Simulation summary

compound	space group	system	theory	remark	r_min(Ru–S), charge state q = +4 [Å]
stibnite Sb2S3	Pnma	interstitial Ru	r2SCAN+rVV10	this charge state isn't settled	2.40